{"formula": "In2TeSe", "sg": "Cm", "case": "freestanding sheet, 2L", "xc": "DFT (LDA)", "computed minimum direct band gap [eV]": 0.933}
{"formula": "HfZrGeTiO8", "sg": "I-4", "xc": "DFT (r2SCAN)", "hole effective mass mh* harmonically averaged over directions [mₑ]": 1.827}
{"formula": "Cd2SeTe", "sg": "P3m1", "xc": "MACE-MPA-0 (machine-learned potential)", "average volume per atom [Å³/atom]": 33.5}
{"formula": "(11-20) Cd2HgS2Te surface", "sg": "P3m1", "case": "thickness t = 6.4 Å", "xc": "HSEsol", "computed minimum direct band gap [eV]": 2.057}
{"formula": "Sb2Ge3O9", "sg": "P6_3/m", "xc": "r²SCAN+rVV10", "hole effective mass mh* harmonically averaged over directions [mₑ]": 1.508}
{"formula": "W-Mo compound WMo", "case": "(010) surface slab, ≈9-Å-thick layer, film plane {110} in the underlying cubic frame, outermost Mo exchanged for Ru", "xc": "DFT-PBE", "work function Φ [eV]": 4.74}
{"formula": "cesium potassium lead oxide CsK3Pb2O6", "sg": "Pm", "xc": "DFT-PBEsol", "calculated density [g/cm3]": 5.383, "mean distance to the closest neighbouring atom [Å]": 2.297, "a-axis length [Å]": 6.321, "length of lattice vector b [Å]": 6.009, "unit-cell parameter c [Å]": 6.658, "β (conventional cell) [degrees]": 111.9}
{"formula": "(0 0 1) diamond-cubic Ge surface", "sg": "Fd-3m", "case": "hydrogen-terminated film, 5.7 Å thick", "xc": "DFT (r2SCAN)", "E_vac − E_CBM [eV]": 2.97}
{"formula": "yttrium iridium carbide YIrC2", "sg": "Amm2", "xc": "optB88-vdW", "average volume per atom [Å³/atom]": 13.6}
{"formula": "(0 0 1) Zr2TaC2N surface", "sg": "I4/mmm", "case": "thickness t = 20.5 Å", "xc": "DFT (r2SCAN)", "work function Φ [eV]": 2.77}
{"formula": "CdO", "sg": "Fm-3m", "case": "Cl substituting for O, 1 in 16", "xc": "PBE+D3", "remark": "doubtful", "ΔE_sub [eV]": 1.51}
{"formula": "Au-In-Sn compound Au2InSn", "sg": "Pmn2_1", "case": "(1 0 0) facet, thickness t = 6.1 Å", "xc": "DFT-PBEsol", "surface energy [J m⁻²]": 0.77}